Simulation summary

an O vacancy with added N near the interface of amorphous Al2O3 on amorphous InGa3Zn2O8, 0.7 Å into the amorphous Al2O3 from interface 1 by DFT-HSE06 (remark: one site in one model; a lower state of another sort isn't counted; a lower structure may be missing; the passivant doesn't stay bonded at the defect; includes a wider rearrangement of the stack; an unsure charge correction; not checked against measurements) -> energy required to remove the N atom to a free atom, with the Fermi level at the VBM of amorphous InGa₃Zn₂O₈ 6.01 eV, energy gain on capture of a free N atom (positive if bound), Fermi level at the centre of the a-InGa₃Zn₂O₈ gap 1.72 eV
TiN(111), with a full layer of NH in the places of the next N, intact adsorbed HfI4, coverage 1.08 per nm² by r2SCAN on r2SCAN+rVV10 geometries (remark: an idealized termination) -> work function (WF) of the surface with the adsorbed species 5.86 eV
Si(100)-(2×1):H with one H bonded to each Si of every dimer, gain peak (mostly the antisymmetric C-H stretch of CH3 bonded to C) in the infrared difference spectrum (after less before, reacting groups only, field normal to the surface, 20 cm-1 line width) of the step Si-H* + Si(nPr)Cl3 → Si-Si(nPr)Cl2* + HCl, 1.2 nm² surface cell by r2SCAN+rVV10 (remark: not checked against measurements; the product may have lower forms) -> IR intensity gain per cell, expressed as a single line of equal peak height 15 km/mol
atomic I adsorbed on Al-terminated θ-CuAl2(001) precovered with 21.9 Cu per nm², 1.46 nm² cell by RPBE//rev-vdW-DF2 (remark: the same calculation in rev-vdW-DF2 missed its lab check on clean surfaces; the surface itself rearranges; the layer rearranges into a lower form than its reference; the layer is metastable) -> adsorption energy E_ads (negative = bound) -1.69 eV, shift in adsorption energy vs. the clean surface (positive if weaker) 0.69 eV
a Ga vacancy near the interface of pseudomorphic Al0.5Ga0.5N on GaN(0001), 4.2 Å into the GaN from interface 2, the N face, (000-1), of GaN against Al0.5Ga0.5N, at a site bonded to 4 N, Fermi level at the VBM of GaN, against α-Ga by DFT-r2SCAN (remark: one site in one model; a broken-symmetry spin state; not checked against measurements) -> formation energy (q = +1) 7.40 eV
α-cristobalite SiO2(101) with 4.9 single silanols per nm², reaction O-Fe(iPr-amd)* + HCOOH → O-Fe(O2CH)* + HiPr-amd (co-reactant's ligand exchange; following O-H* + Fe(iPr-amd)2 → O-Fe(iPr-amd)* + HiPr-amd; the grafted Fe is bonded to one O and one OH of the surface; iPr-amd = N,N'-diisopropylacetamidinato), 1.63 nm² cell by r2SCAN+rVV10 (remark: not checked against measurements) -> binding energy before reaction (negative if bound) -0.76 eV, energy change on going from the separated reactants to the separated products 0.08 eV, ΔE_rxn from the separated reactants to the separated products, at the most favourable site found -0.09 eV, reaction energy excluding product desorption (separated reactants to adsorbed products) -1.21 eV, desorption energy E_des (gaseous product) 1.29 eV
reaction Ru(cymene)(tmm)* + O* → Ru(CH2C(CH)CH2)(cymene)* + OH* on Ru(0001) precovered with 5.0 O per nm², 1.59 nm² cell, cymene: p-cymene, tmm: trimethylenemethane by rev-vdW-DF2 (remark: this method missed its lab check on clean surfaces' barriers) -> energy barrier measured from the isolated adsorbed reactants 0.90 eV
bulk La2O3 in P-3m1, etch reaction 1/2 La2O3(s) + 3 HCl(g) + 2 pyridine(g) → LaCl3(py)2(g) + 1.5 H2O(g) (py = pyridine) by RPBE//r2SCAN+rVV10 (remark: only r2SCAN+rVV10 has a lab check's verdict) -> ΔE_rxn per atom removed (overall reaction) -2.31 eV
perovskite SrHfO3 with 1 Ga for Hf and 1 F for O in 8 formula units, lowest arrangement found, stress-free, space group P1, pseudocubic axes a ≤ b ≤ c by DFT (LDA) (remark: the same calculation in r2SCAN+rVV10 missed its lab check) -> soft-mode share of the b-axis lattice permittivity 0.13
interstitial Rh in a bond-switching model of normal-density amorphous SiO₂, charge state 0, averaged over cells by PBEsol on r2SCAN geometries (remark: not checked against measurements; the glass is a bond-switching model) -> diffusion barrier for 10 Å of travel starting at the global-minimum site 1.46 eV
In-vacancy defect near the interface of pseudomorphically strained In₀.₅Ga₀.₅As on InP(001), 2.2 Å deep in In₀.₅Ga₀.₅As, measured from interface 1, 4-fold coordinated by As by DFT-HSE06 (remark: one site in one model; a metastable level; a broken-symmetry spin state; this method missed its lab check) -> Franck–Condon (vertical) charge transition level, -1 → -2, above the In₀.₅Ga₀.₅As valence band edge 0.51 eV, energy gained by relaxing the defect in charge state -2 from the geometry of charge state -1 0.16 eV, Franck–Condon (vertical) charge transition level, -2 → -1, above the In₀.₅Ga₀.₅As valence band edge 0.22 eV, energy gained by relaxing the defect in charge state -1 from the geometry of charge state -2 0.13 eV, 1D configuration coordinate offset ΔQ, charge states -1/-2 3.1 amu^½ Å
Ta in Im-3m, Nb migration by the vacancy mechanism, path: the lowest for long-range travel, on Ta's site, paired with a vacancy of Ta by DFT-PBEsol (remark: a rival form or path lies close; this method missed its lab check) -> ΔVm (> 0 if the migration barrier rises under compression) 0.5 Å³, dE_m/dε for in-plane biaxial strain, (110) plane (ε > 0 in tension, min. over orientations) -58 meV/%, biaxial strain sensitivity of the activation energy for migration, (110) plane, tension positive, signed maximum over orientations 43 meV/%, minimum strain derivative of the migration barrier over orientations, uniaxial stress along [100] (tensile strain positive) -3 meV/%, (∂Em/∂ε)_max over orientations, uniaxial stress along [100], tension positive 0 meV/%